Calculated properties

amorphous InGaZnO4, O atom (of a hydroxyl; neighbours Ga at 1.91 Å (which has 5 O), In at 2.27 Å (6 O), In at 2.57 Å (6 O); H at 0.982 Å; 0.98 Å from the defect) at interstitial H (charge +1; as a hydroxyl; nearest metals Ga at 2.4 Å, In at 2.5 Å, In at 2.7 Å, In at 2.9 Å and In at 3.0 Å) by HSE06 on r2SCAN geometries (remark: such values missed their lab check; a learned potential made the glass; the sign means little, as η is near 1) → quadrupole coupling C_Q of ¹⁷O -4.97 MHz, field-gradient asymmetry η 0.95